Calculated properties

r²SCAN+rVV10 with HSE06 band edges gives interstitial Ag in rhombohedral Bi2Se3 in R-3m (remark: a lower state may be missing; this method missed its lab check) a q<sub>max</sub> (stable charge states) of 1 e and a minimum stable charge state of 0.00 e. HSE predicts that Ni on Ga's site in α-Ga2O3 in R-3c (remark: a charge may not be stable; the carriers may be the host's own; a further charge may be stable; this method missed its lab check) has a q<sub>max</sub> (stable charge states) of 2 e. DD-RSH-CAM gives interstitial Zn in BiSbTe3 in P2/m (an ordered alloy) (remark: a further charge may be stable; a lower state may be missing; this method missed its lab check) a q<sub>max</sub> (stable charge states) of 2 e and a minimum stable charge state of 0.00 e. HSE gives Bi at the Al position in AlSb (aluminum antimonide) (remark: a charge may not be stable) a q<sub>max</sub> (stable charge states) of 2 e. HSE gives a Bi<sub>Zr</sub> center in antiferroelectric PbZrO<sub>3</sub> (remark: a further charge may be stable; this method missed its lab check) a q<sub>max</sub> (stable charge states) of 1 e and a minimum stable charge state of -3 e. DD-RSH-CAM predicts that a Re<sub>Zn</sub> center in ordered Mg<sub>0.5</sub>Zn<sub>0.5</sub>Se in P-4m2 (chemically ordered alloy) has a q<sub>max</sub> (stable charge states) of 3 e and a minimum stable charge state of 0.00 e. HSE predicts that a vanadium-on-Ba substitution in tetragonal BaTiO<sub>3</sub> (remark: the perfect host is probably unstable at 0 K; this method missed its lab check) has a q<sub>max</sub> (stable charge states) of 3 e and a minimum stable charge state of 0.00 e. r²SCAN with HSE06 band edges predicts that a Co<sub>i</sub> center in ordered Hf<sub>0.5</sub>Zr<sub>0.5</sub>O<sub>2</sub> in Cmmm (remark: a lower state may be missing; a further charge may be stable) has a q<sub>max</sub> (stable charge states) of 4 e and a minimum stable charge state of -1 e. r²SCAN with HSE06 band edges gives a Co<sub>B</sub> center in Al<sub>7</sub>BN<sub>8</sub> in Cm (chemically ordered alloy) (remark: a charge may not be stable; this method missed its lab check) a q<sub>max</sub> (stable charge states) of 2 e. r²SCAN+rVV10 with HSE06 band edges gives Er replacing Ge in alpha-GeSe in Pnma (remark: a further charge may be stable; this method missed its lab check) a q<sub>max</sub> (stable charge states) of 1 e and a minimum stable charge state of 0.00 e. HSE predicts that a Cd<sub>Ge</sub> center in α-quartz GeO<sub>2</sub> in P3<sub>1</sub>21 (remark: the carriers may be the host's own; a charge may not be stable) has a q<sub>max</sub> (stable charge states) of 4 e. HSE predicts that an In<sub>Zn</sub> center in ordered Mg<sub>0.25</sub>Zn<sub>0.75</sub>Se in P-43m (chemically ordered alloy) (remark: a further charge may be stable; this method missed its lab check) has a q<sub>max</sub> (stable charge states) of 1 e and a minimum stable charge state of 0.00 e. r²SCAN with HSE06 band edges predicts that Sr on Y's site in YAG (Y3Al5O12) in Ia-3d (remark: a further charge may be stable; this method missed its lab check) has a q<sub>max</sub> (stable charge states) of 0.00 e and a minimum stable charge state of -1 e. DD-RSH-CAM predicts that a K<sub>i</sub> center in Dy<sub>2</sub>O<sub>3</sub> in Ia-3 (remark: a lower state may be missing; the carriers may be the host's own; a further charge may be stable; this method missed its lab check) has a q<sub>max</sub> (stable charge states) of 1 e and a minimum stable charge state of 0.00 e. DD-RSH-CAM gives a B<sub>Se</sub> center in cristobalite-like GeSe<sub>2</sub> in I-42d (remark: a further charge may be stable) a q<sub>max</sub> (stable charge states) of 0.00 e and a minimum stable charge state of -3 e. DD-RSH-CAM gives a P<sub>Pb</sub> center in B1 PbS (remark: this method missed its lab check) a q<sub>max</sub> (stable charge states) of 1 e and a minimum stable charge state of 0.00 e.